Calculated properties

* monoclinic WMo<sub>3</sub>S<sub>3</sub>Se<sub>5</sub> in Cm, #8, neutral S-on-Mo antisite (SMo) (next to 2 S and 4 Se), 24-atom host supercell, chemical potentials taken from the elemental phases: r2SCAN+D3(BJ) energy of formation 5.59 eV
* rhombohedral Ti<sub>3</sub>CrCN<sub>3</sub> in R3m, #160, neutral N-on-C antisite (NC), 32-atom host supercell, chemical potentials taken from the elemental phases: PBEsol energy of formation -1.95 eV
* In2Ga3AlSb6 in Pm, neutral Ga vacancy (site 2 of 3), 24-atom cell, from the pure elements: r2SCAN (remark: doubtful) energy of formation 2.46 eV
* Hf4SnC2As in P-6m2, neutral Sn interstitial, 32-atom cell, from the pure elements: MS0 (remark: doubtful: it includes the strain energy of another functional's geometry) energy of formation 5.18 eV
* tetragonal UOTe in P4/nmm, #129, neutral O monovacancy (VO), 24-atom host supercell, chemical potentials taken from the elemental phases: r2SCAN (remark: doubtful: it includes the strain energy of another functional's geometry) energy of formation 5.27 eV
* trigonal ZnGa<sub>2</sub>GeO<sub>6</sub> in P-3m1, #164, neutral O monovacancy (VO) (next to 3 Ga), 40-atom host supercell, chemical potentials taken from the elemental phases: LDA (remark: doubtful: it includes the strain energy of another functional's geometry) energy of formation 4.71 eV
* Ta2PdSe6 in C2/m, neutral Pd vacancy, 45-atom cell, from the pure elements: MACE-MPA-0 (machine-learned potential) (remark: doubtful: it includes the strain energy of another functional's geometry) energy of formation 1.71 eV
* tetragonal zirconium palladium antimonide Zr<sub>3</sub>Pd<sub>4</sub>Sb<sub>4</sub> in I-42m, #121, neutral Sb monovacancy (VSb) (site 1 of 2), 33-atom host supercell, chemical potentials taken from the elemental phases: r2SCAN energy of formation 4.63 eV
* hexagonal V-Ni-Ga compound VNi<sub>2</sub>Ga in P6<sub>3</sub>/mmc, #194, neutral Ni monovacancy (v<sub>Ni</sub>), 32-atom host supercell, chemical potentials taken from the elemental phases: PBEsol energy of formation 1.62 eV
* tetragonal Y-Sc-Zn compound YSc<sub>2</sub>Zn in P4/mmm, #123, neutral Y-on-Zn antisite (YZn), 32-atom host supercell, chemical potentials taken from the elemental phases: PBEsol energy of formation 1.73 eV
* tetragonal calcium silver tin sulfide CaAg<sub>2</sub>SnS<sub>4</sub> in I-42m, #121, neutral S-on-Sn antisite (SSn), 32-atom host supercell, chemical potentials taken from the elemental phases: r2SCAN energy of formation 3.84 eV
* trigonal Pt<sub>5</sub>S<sub>4</sub>Se<sub>6</sub> in P-3m1, #164, neutral S monovacancy (VS) (site 2 of 2), 45-atom host supercell, chemical potentials taken from the elemental phases: BEEF-vdW (remark: doubtful: it includes the strain energy of another functional's geometry) energy of formation 1.47 eV
* hexagonal MnRh<sub>6</sub>SiAs<sub>3</sub> in P-6m2, #187, neutral Rh monovacancy (VRh) (4-fold site), 33-atom host supercell, chemical potentials taken from the elemental phases: PBEsol energy of formation 1.46 eV
* rhombohedral Y<sub>8</sub>CSe<sub>3</sub>S<sub>4</sub> in R-3m, #166, neutral Se monovacancy (VSe), 32-atom host supercell, chemical potentials taken from the elemental phases: r2SCAN energy of formation 4.23 eV
* tetragonal La<sub>2</sub>Ni<sub>4</sub>GeSi<sub>3</sub> in P-4m2, #115, neutral Si monovacancy (VSi) (4-fold site), 30-atom host supercell, chemical potentials taken from the elemental phases: MACE-MPA-0 (machine-learned potential) energy of formation 1.75 eV
* trigonal hafnium iridium antimonide Hf<sub>6</sub>IrSb<sub>2</sub> in P31m, #157, neutral Hf monovacancy (VHf) (14-fold site), 27-atom host supercell, chemical potentials taken from the elemental phases: optB88-vdW (remark: doubtful: it includes the strain energy of another functional's geometry) energy of formation 2.39 eV
* orthorhombic Ca-Zn compound Ca<sub>3</sub>Zn in Cmcm, #63, neutral Ca monovacancy (VCa) (6-fold site), Ca-rich case, periodic cell with 24 atoms: r2SCAN+D3(BJ) energy of formation 1.56 eV
* Sc2Zr2BiAs in I4mm, neutral Sc vacancy (9-fold site), 30-atom cell, from the pure elements: HSE06 (remark: doubtful: it includes the strain energy of another functional's geometry) energy of formation 2.26 eV
* tetragonal strontium palladium antimonide SrPdSb in I4<sub>1</sub>md, #109, neutral Sb monovacancy (VSb), 30-atom host supercell, chemical potentials taken from the elemental phases: HSE06 (remark: doubtful: it includes the strain energy of another functional's geometry) energy of formation 2.52 eV
* NaZr2AsTe2 in R-3m, neutral Te interstitial, 24-atom cell, from the pure elements: SevenNet-0 (machine-learned potential) energy of formation 1.49 eV
* monoclinic TaSi<sub>2</sub>C<sub>3</sub> in Cm, #8, neutral Ta-on-Si antisite (TaSi) (site 3 of 4), 36-atom host supercell, chemical potentials taken from the elemental phases: r2SCAN energy of formation 0.49 eV
* tetragonal Ge<sub>3</sub>Si<sub>5</sub> in P-4m2, #115, neutral Ge monovacancy (VGe) (site 2 of 2), Ge-rich case, periodic cell with 32 atoms: LDA (remark: doubtful: it includes the strain energy of another functional's geometry) energy of formation 3.51 eV
* monoclinic InB<sub>5</sub>N<sub>4</sub>As<sub>2</sub> in Cm, #8, neutral B monovacancy (VB) (site 2 of 5), 36-atom host supercell, chemical potentials taken from the elemental phases: HSE06 (remark: doubtful: it includes the strain energy of another functional's geometry) energy of formation -0.80 eV
* cubic Sr-Ag-Bi compound Sr<sub>2</sub>AgBi in Fm-3m, #225, neutral H at an interstitial site (H<sub>i</sub>), 32-atom host supercell, chemical potentials taken from the elemental phases: r2SCAN+SOC (remark: doubtful: it includes the strain energy of another functional's geometry) energy of formation 0.47 eV
* tetragonal Cs<sub>2</sub>MnF<sub>2</sub>Cl<sub>4</sub> in I4/mmm, #139, neutral H at an interstitial site (H<sub>i</sub>), 36-atom host supercell, chemical potentials taken from the elemental phases: HSE06 (remark: doubtful: it includes the strain energy of another functional's geometry) energy of formation 2.18 eV
* rhombohedral sodium lanthanum titanium oxide NaLaTi<sub>2</sub>O<sub>6</sub> in R3, #146, neutral Ti monovacancy (VTi) (site 1 of 2), 40-atom host supercell, chemical potentials taken from the elemental phases: r2SCAN energy of formation 16.08 eV
* WRh7 in Fm-3m, neutral B interstitial, 32-atom cell, Rh-rich: PBEsol energy of formation 0.20 eV
* trigonal In<sub>2</sub>Al<sub>2</sub>AsSb<sub>3</sub> in P3m1, #156, neutral Sb-on-In antisite (SbIn) (next to 4 Sb), 32-atom host supercell, chemical potentials taken from the elemental phases: r2SCAN energy of formation 1.63 eV
* monoclinic nickel zirconium germanide Ni<sub>2</sub>Zr<sub>3</sub>Ge<sub>4</sub> in C2/m, #12, neutral Zr monovacancy (VZr) (8-fold site), 27-atom host supercell, chemical potentials taken from the elemental phases: r2SCAN energy of formation 2.47 eV
* orthorhombic Nb-Ru-Pd compound Nb<sub>2</sub>RuPd<sub>5</sub> in Pbam, #55, neutral O at an interstitial site (O<sub>i</sub>), 32-atom host supercell, chemical potentials taken from the elemental phases: OFR2 (remark: doubtful: it includes the strain energy of another functional's geometry) energy of formation -0.97 eV
* trigonal niobium vanadium carbide NbVC in P3m1, #156, neutral C monovacancy (v<sub>C</sub>) (next to 6 V), 36-atom host supercell, chemical potentials taken from the elemental phases: r2SCAN energy of formation 3.25 eV
* trigonal barium iron bismuth oxide Ba<sub>3</sub>FeBi<sub>2</sub>O<sub>9</sub> in P-3m1, #164, neutral O monovacancy (VO) (next to 2 Bi), 30-atom host supercell, chemical potentials taken from the elemental phases: r2SCAN energy of formation 1.85 eV